DFT results

| Crystal | Case | Method | Remark | Result |
|---|---|---|---|---|
| hydroxylated α-Al2O3(0001) slab carrying 15.3 bridging OH groups per square nanometer of surface | surface Al atom (bonded to 5 O; 1.4 Å below the adsorbate-free surface's top heavy atom; one of 2 alike) beside reacted MoCl5 (turned into Cl5HMoO (with OH from the slab, with no bond to the surface)), coverage = 0.73/nm2 | r2SCAN ΔSCF on r2SCAN+rVV10 geometries | its lab check passed, but had no case like this; its calibration, in a metal, may not carry over; other products may be lower | Al 2p3/2 core ionization energy (relative to the vacuum level of the surface with no adsorbate, calibrated using one experimental peak) 77.93 eV |
| bare Al(111) slab | surface Al atom (bonded to 7 Al, and to Cl and Ti of the adsorbate; 0.2 Å above the adsorbate-free surface's top heavy atom) beside the adsorbed product of the step TiCl4 → TiCl3* + Cl*, coverage = 0.91/nm2 | r2SCAN ΔSCF on r2SCAN+rVV10 geometries | its lab check passed, but had no case like this; the product may have lower forms | EB(Al 2p3/2) (EF = 0, calibrated to one experimental line) 73.07 eV; Al 2p3/2 binding energy shift relative to the substrate peak 0.42 eV; initial-state component of the Al 2p3/2 binding energy shift with respect to the substrate line 0.46 eV; final-state component of the Al 2p3/2 CLS (referenced to the substrate line) -0.04 eV |